## hexagonal CSi (P63mc), n-type conduction
HSE06 + spin-orbit coupling results
Seebeck coefficient at 900 K (doping 1e+18 per cm³): -640 μV/K
Seebeck coefficient at 900 K (doping 1e+19 per cm³): -442 μV/K
Seebeck coefficient at 900 K (doping 1e+20 per cm³): -250 μV/K
Seebeck coefficient at 900 K (doping 1e+21 per cm³): -89 μV/K

## hexagonal BiO19Ta7 (P-6c2), p-type transport
r²SCAN + spin-orbit coupling results
Seebeck coefficient at 900 K (doping 1e+18 per cm³): 790 μV/K
Seebeck coefficient at 900 K (doping 1e+19 per cm³): 591 μV/K
Seebeck coefficient at 900 K (doping 1e+20 per cm³): 393 μV/K
Seebeck coefficient at 900 K (doping 1e+21 per cm³): 196 μV/K

## hexagonal In2S4Zn (P-3m1), p-type transport
r²SCAN + spin-orbit coupling results
remark: The undoped crystal's own electrons and holes change the coefficient by 10 μV/K or more up to 10¹⁹ per cm³ at 600 K and up to 10²⁰ at 900 K, and the second set's often at heavier doping and lower temperature too. Those values, of which some even have their sign reversed, hang on the gap, and on giving electrons and holes the same relaxation time. r2SCAN usually makes a gap too narrow. HSE06 gives these bands a gap of 1.00 eV
Seebeck coefficient at 900 K (doping 1e+19 per cm³): -3 μV/K

## RuSe2 (Pa-3), holes
HSE06 + spin-orbit coupling results
Seebeck coefficient at 900 K (doping 1e+18 per cm³): 646 μV/K
Seebeck coefficient at 900 K (doping 1e+19 per cm³): 714 μV/K
Seebeck coefficient at 900 K (doping 1e+20 per cm³): 519 μV/K
Seebeck coefficient at 900 K (doping 1e+21 per cm³): 321 μV/K

## monoclinic Bi4SSe5 (C2/m), p-type transport
HSE06 + spin-orbit coupling results
Seebeck coefficient at 900 K (doping 1e+20 per cm³): -2 μV/K

## hexagonal AuGeLa (P63mc), p-type transport
r²SCAN + spin-orbit coupling results
remark: The undoped crystal's own electrons and holes change the coefficient by 10 μV/K or more up to 10²⁰ per cm³ at 300 K, up to 10²⁰ at 600 K and up to 10²¹ at 900 K, and the second set's often at heavier doping and lower temperature too. Those values, of which some even have their sign reversed, hang on the overlap, and on giving electrons and holes the same relaxation time. r2SCAN can close a real gap
Seebeck coefficient at 900 K (doping 1e+19 per cm³): -6 μV/K
Seebeck coefficient at 900 K (doping 1e+20 per cm³): -3 μV/K

## LaCuO2 (P63/mmc), holes
HSE06 + spin-orbit coupling results
Seebeck coefficient at 900 K (doping 1e+18 per cm³): 863 μV/K
Seebeck coefficient at 900 K (doping 1e+19 per cm³): 664 μV/K
Seebeck coefficient at 900 K (doping 1e+20 per cm³): 466 μV/K
Seebeck coefficient at 900 K (doping 1e+21 per cm³): 268 μV/K

## trigonal Bi4SnTe7 (P-3m1), p-type transport
HSE06 + spin-orbit coupling results
Seebeck coefficient at 900 K (doping 1e+18 per cm³): -19 μV/K
Seebeck coefficient at 900 K (doping 1e+19 per cm³): -6 μV/K
Seebeck coefficient at 900 K (doping 1e+20 per cm³): 91 μV/K

## tuite (Ca3O8P2), n-type conduction
HSE06 + spin-orbit coupling results
Seebeck coefficient at 900 K (doping 1e+18 per cm³): -691 μV/K
Seebeck coefficient at 900 K (doping 1e+19 per cm³): -494 μV/K
Seebeck coefficient at 900 K (doping 1e+20 per cm³): -307 μV/K
Seebeck coefficient at 900 K (doping 1e+21 per cm³): -152 μV/K

## tetragonal Ba5Bi2O2 (P4/mmm), n-type conduction
r²SCAN + spin-orbit coupling results
remark: The undoped crystal's own electrons and holes change the coefficient by 10 μV/K or more up to 10¹⁸ per cm³ at 300 K, up to 10¹⁹ at 600 K and up to 10²⁰ at 900 K, and the second set's often at heavier doping and lower temperature too. Those values, of which some even have their sign reversed, hang on the gap, and on giving electrons and holes the same relaxation time. r2SCAN usually makes a gap too narrow. HSE06 gives these bands a gap of 0.16 eV
Seebeck coefficient at 900 K (doping 1e+18 per cm³): 8 μV/K

## Ba3AsN (C2/m), electrons
HSE06 + spin-orbit coupling results
Seebeck coefficient at 900 K (doping 1e+18 per cm³): -658 μV/K
Seebeck coefficient at 900 K (doping 1e+19 per cm³): -461 μV/K
Seebeck coefficient at 900 K (doping 1e+20 per cm³): -272 μV/K
Seebeck coefficient at 900 K (doping 1e+21 per cm³): -123 μV/K

## orthorhombic N14P8Sr (Cmcm), n-type conduction
r²SCAN + spin-orbit coupling results
Seebeck coefficient at 900 K (doping 1e+18 per cm³): -642 μV/K
Seebeck coefficient at 900 K (doping 1e+19 per cm³): -444 μV/K
Seebeck coefficient at 900 K (doping 1e+20 per cm³): -250 μV/K
Seebeck coefficient at 900 K (doping 1e+21 per cm³): -90 μV/K

## rhombohedral As4HgIn4Se (R3m), p-type transport
r²SCAN + spin-orbit coupling results
remark: The undoped crystal's own electrons and holes change the coefficient by 10 μV/K or more up to 10¹⁹ per cm³ at 300 K, up to 10¹⁹ at 600 K and up to 10²⁰ at 900 K, and the second set's often at heavier doping and lower temperature too. Those values, of which some even have their sign reversed, hang on the gap, and on giving electrons and holes the same relaxation time. r2SCAN can close a real gap
Seebeck coefficient at 900 K (doping 1e+19 per cm³): 6 μV/K

## hexagonal BaNbO3 (P63/mmc), n-type conduction
r²SCAN + spin-orbit coupling results
remark: The undoped crystal's own electrons and holes change the coefficient by 10 μV/K or more up to 10¹⁹ per cm³ at 300 K, up to 10²⁰ at 600 K and up to 10²¹ at 900 K, and the second set's often at heavier doping and lower temperature too. Those values, of which some even have their sign reversed, hang on the gap, and on giving electrons and holes the same relaxation time. r2SCAN usually makes a gap too narrow. HSE06 gives these bands a gap of 0.84 eV
Seebeck coefficient at 900 K (doping 1e+18 per cm³): 32 μV/K
Seebeck coefficient at 900 K (doping 1e+19 per cm³): 27 μV/K
Seebeck coefficient at 900 K (doping 1e+20 per cm³): -30 μV/K

## Sr2GeTe2S2 (P21/m), holes
r²SCAN + spin-orbit coupling results
remark: The undoped crystal's own electrons and holes change the coefficient by 10 μV/K or more up to 10¹⁸ per cm³ at 600 K and up to 10¹⁹ at 900 K, and the second set's often at heavier doping and lower temperature too. Those values hang on the gap, and on giving electrons and holes the same relaxation time. r2SCAN usually makes a gap too narrow. HSE06 gives these bands a gap of 0.99 eV
Seebeck coefficient at 900 K (doping 1e+18 per cm³): 7 μV/K

## hexagonal GaInO7Zn4 (P63/mmc), n-type conduction
HSE06 + spin-orbit coupling results
Seebeck coefficient at 900 K (doping 1e+18 per cm³): -460 μV/K
Seebeck coefficient at 900 K (doping 1e+19 per cm³): -266 μV/K
Seebeck coefficient at 900 K (doping 1e+20 per cm³): -100 μV/K

## Ca2MgBi2 (Cmc21), holes
r²SCAN + spin-orbit coupling results
remark: The undoped crystal's own electrons and holes change the coefficient by 10 μV/K or more up to 10¹⁸ per cm³ at 300 K, up to 10¹⁹ at 600 K and up to 10¹⁹ at 900 K, and the second set's often at heavier doping and lower temperature too. Those values, of which some even have their sign reversed, hang on the gap, and on giving electrons and holes the same relaxation time. r2SCAN usually makes a gap too narrow. HSE06 gives these bands a gap of 0.20 eV
Seebeck coefficient at 900 K (doping 1e+18 per cm³): -8 μV/K

## monoclinic BiSb3Te6 (Cm), n-type conduction
r²SCAN + spin-orbit coupling results
remark: The undoped crystal's own electrons and holes change the coefficient by 10 μV/K or more up to 10¹⁸ per cm³ at 300 K, up to 10¹⁹ at 600 K and up to 10²⁰ at 900 K, and the second set's often at heavier doping and lower temperature too. Those values, of which some even have their sign reversed, hang on the gap, and on giving electrons and holes the same relaxation time. r2SCAN usually makes a gap too narrow. HSE06 gives these bands a gap of 0.12 eV
Seebeck coefficient at 900 K (doping 1e+19 per cm³): 8 μV/K

## monoclinic Ge5SeTe4 (C2/m), p-type transport
HSE06 + spin-orbit coupling results
Seebeck coefficient at 900 K (doping 1e+18 per cm³): 111 μV/K

## trigonal CdO6Sb2 (P-31m), p-type transport
HSE06 + spin-orbit coupling results
Seebeck coefficient at 900 K (doping 1e+18 per cm³): 908 μV/K
Seebeck coefficient at 900 K (doping 1e+19 per cm³): 709 μV/K
Seebeck coefficient at 900 K (doping 1e+20 per cm³): 511 μV/K
Seebeck coefficient at 900 K (doping 1e+21 per cm³): 312 μV/K

## orthorhombic B6Rh8Sr3 (Fmmm), p-type transport
r²SCAN + spin-orbit coupling results
remark: The undoped crystal's own electrons and holes change the coefficient by 10 μV/K or more up to 10²¹ per cm³ at 300 K, up to 10²¹ at 600 K and up to 10²¹ at 900 K, and the second set's often at heavier doping and lower temperature too. Those values, of which some even have their sign reversed, hang on the overlap, and on giving electrons and holes the same relaxation time. r2SCAN can close a real gap
Seebeck coefficient at 900 K (doping 1e+18 per cm³): 3 μV/K
Seebeck coefficient at 900 K (doping 1e+19 per cm³): 3 μV/K
Seebeck coefficient at 900 K (doping 1e+21 per cm³): -3 μV/K

## orthorhombic Ca3O7Sn2 (Cmcm), p-type transport
HSE06 + spin-orbit coupling results
Seebeck coefficient at 900 K (doping 1e+18 per cm³): 799 μV/K
Seebeck coefficient at 900 K (doping 1e+19 per cm³): 601 μV/K
Seebeck coefficient at 900 K (doping 1e+20 per cm³): 404 μV/K
Seebeck coefficient at 900 K (doping 1e+21 per cm³): 218 μV/K

## trigonal MgSe5Zn4 (P3m1), p-type transport
HSE06 + spin-orbit coupling results
Seebeck coefficient at 900 K (doping 1e+18 per cm³): 644 μV/K
Seebeck coefficient at 900 K (doping 1e+19 per cm³): 447 μV/K
Seebeck coefficient at 900 K (doping 1e+20 per cm³): 259 μV/K
Seebeck coefficient at 900 K (doping 1e+21 per cm³): 116 μV/K

## B6C (R-3m), electrons
HSE06 + spin-orbit coupling results
Seebeck coefficient at 900 K (doping 1e+18 per cm³): -2 μV/K
Seebeck coefficient at 900 K (doping 1e+19 per cm³): -10 μV/K
Seebeck coefficient at 900 K (doping 1e+20 per cm³): -70 μV/K